{"compound": "Ag4AsSe4Cl", "space_group": "#82", "system": "temperature: 600", "method": "self-consistent phonons (a learned potential corrected by r²SCAN, on DFT's structure as the potential relaxed it when warm)", "temperature from which it is stable by SCPH in a potential corrected to r2SCAN [K]": 0.0, "anharmonicity σ, without zero-point motion, at 600 K by SCPH in a potential corrected to r2SCAN": 0.51}